Task: estimate the LC-ωPBE-D3(BJ)/SMD//B3LYP-D4 result for the aqueous cleavage of the Si-O bond of Si(CH=CH2)(OH)2-OSiH3 (a cluster model of a low-k film or a silane's monolayer) by HF (3 further explicit waters, etchant at 1 mol/L, associative path) (remark: this method missed its lab check).
Answer: Gibbs free energy of the reactant complex relative to the separated reactants at 25 °C 19.5 kJ mol⁻¹, ΔG‡(TS1) relative to separated reactants (Si–F formation + 2 H transfers, 25 °C) 54.4 kJ mol⁻¹, ΔG(INT1, adduct) at 25 °C relative to separated reactants 49.5 kJ mol⁻¹, G(INT2, adduct) − G(separated reactants) at 25 °C 45.5 kJ mol⁻¹ and free energy of the product complex with respect to the isolated reactants at 25 °C 15.4 kJ mol⁻¹